crystal & space group & system & method & remark & result \\
\hline
orthorhombic ordered Si0.5Ge0.5 (001) surface & Pmma & 5.6 Å thick hydrogen-passivated film & HSE06@PBE & - & calculated minimum vertical band gap 2.585 eV \\
orthorhombic CoWP (010) surface & Pnma & 3.8-Å-thick slab & GGA-PBE & - & E_surf 2.2 J m⁻² \\
Pt4GeSi3 & Pm & - & DFT-LDA & - & electronic density of states near the Fermi level (within about 0.4 eV) 0.263 states/eV per atom \\
trigonal Si3CGe2 & P3m1 & - & GGA-PBEsol & - & electronic density of states near the Fermi level (within about 0.4 eV) 0.141 states/eV per atom \\
monoclinic Nb2S5 (100) surface & C2 & 11.7-Å-thick slab & GGA-PBE & - & ionisation energy 6.3 eV \\
orthorhombic CsAgCl2 (001) surface & - & 8.7-Å-thick slab & GGA-PBE & - & mean NN distance 2.810 angstrom; film thickness (nucleus to nucleus) 6.165 angstrom; minimum interatomic distance 2.527 angstrom \\
cubic Ti2ReRu (110) surface & Fm-3m & 6.6-Å-thick slab & GGA-PBE & - & electronic density of states near the Fermi level (within about 0.2 eV) 1.195 states/eV per atom \\
Co2NiSi6 & I4/mmm & (100) surface, 5.7 Å film & GGA-PBE & - & E_surf 1.6 J m⁻² \\
monoclinic InAlPAs & Pm & lead-on-indium substitution (site 2 of 3), site fraction 1/6 & DFT-LDA & doubtful: it includes the strain energy of another functional's geometry & substitutional energy 1.5 eV \\
rhombohedral ordered Cd0.5Hg0.5S (11-20) surface & R3m & 4.2-Å-thick slab & GGA-PBEsol & doubtful: it includes the strain energy of another functional's geometry & E_surf 0.3 J m⁻² \\
InAlO3 & R3c & - & MACE-MPA-0+D3(BJ) (machine-learned potential) & - & volume 10 A^3/atom \\
trigonal Cu2InAlO4 (10-10) surface & P-3m1 & 10.6-Å-thick slab & GGA-PBEsol & - & E_surf 0.5 J m⁻² \\